Simulation summary

A C atom (in C3H10HfNO2; bonded to 3 H and C) of the adsorbed product of the step O-Hf(NEtMe)2(OH)* + H2O → O-Hf(NEtMe)(OH)2* + HNEtMe (earlier: Hf(NEtMe)4 binds at O-H and loses NEtMe as HNEtMe, then H2O replaces the grafted group's NEtMe with OH, releasing HNEtMe) on α-cristobalite SiO2(101) with 4.9 single silanols per nm² (coverage 0.61 per nm²) was studied in HSE06 ΔSCF on r²SCAN+rVV10 geometries (remark: its lab check passed, but had no case like this; the product may have lower forms), where its C 1s core ionization energy (relative to the vacuum level of the surface with no adsorbate, calibrated using one experimental peak) equals 290.32 eV.
Within CCSD(T)//ωB97X-D3(BJ), the gas-phase dissociative electron attachment e⁻ + AsHI → AsH + I⁻ (remark: not checked against measurements) is found to have a thermodynamic threshold (T = 0 K) of -1.00 eV.